First-principles data

compound, space group, method, absorption of a small sphere in water (400 to 700 nm) [μm²/μm³], absorption of a small sphere in water (700 to 1350 nm) [μm²/μm³]
Sr9Sb3N2, "P-3m1, no. 164", r2SCAN+rVV10, 6.0, 10
Mg2Pd3Cu2, C2/m, DFT (r2SCAN), 25, 5.2
Sr4Au3Zn, "Pmm2, no. 25", DFT (r2SCAN), 41, 6.4
Sr2CaLaIr, "P4/mmm, no. 123", DFT (r2SCAN), 31, 6.7
Ba3Pd9Sn2, "Immm, no. 71", DFT (r2SCAN), 20, 5.6
IrAl4Ge, "I4_1/amd, no. 141", DFT (r2SCAN), 9.6, 9.7
CaCuGe3, "I4mm, no. 107", DFT (r2SCAN), 11, 3.5
Ca2HfRh4As3, "P-4m2, no. 115", DFT (r2SCAN), 14, 7.1
ZrInAl2, "P4/mmm, no. 123", DFT (r2SCAN), 14, 6.8
IrAl3, "P4_2/mnm, no. 136", DFT (r2SCAN), 10, 2.3
Pd3Te2Se6, R-3, DFT (r2SCAN), 18, 9.4
MoPd6Ag, P4/mmm, DFT (r2SCAN), 9.2, 2.3